DFT results

Experiment gives GaP (F-43m) a = 5.436 Å (sphalerite, X-ray diffraction) and a density of 4.13 g/cm³ (theoretical density). At the PBEsol level, zinc-blende GaP (space group F-43m) shows an a-axis lattice constant of 5.440 Å, a calculated density of 4.155 g/cm³, a mean NN distance of 2.355 Å and an average nearest-neighbor distance around Ga (CN = 4) of 2.355 Å.

According to PBEsol, the (001) surface of Fe2Mn (space group I4/mmm) (15.9 Å film) (remark: doubtful) has a mean NN distance of 2.427 Å, a separation of the film's two opposite outermost atomic planes of 14.02 Å and a minimum interatomic distance of 2.424 Å.

At the r2SCAN level, the neutral aluminum vacancy (site 2 of 2) in Al2Se3 (space group Cc) (calculated in a cell of 30 atoms) shows an average outward movement of the atoms coordinating the defect site of -0.214 Å and a displacement d_max of the most displaced host atom of 1.270 Å.

According to r2SCAN, the neutral germanium vacancy (site 2 of 2) in Si3CGe2 (space group P3m1) (calculated in a cell of 24 atoms) has a D(E) averaged from about 0.4 eV below to about 0.4 eV above E_F of 0.225 states/eV per atom.